Calculated properties

vdW-DF-cx gives wurtzite indium(III) nitride a computed largest spacing between adjacent energy levels near the Fermi level of 0.209 eV and a computed energy of the lowest unoccupied state relative to the highest occupied state of 0.000 eV. Experiment gives InN (P63mc) a band gap of 0.7 eV (approximate).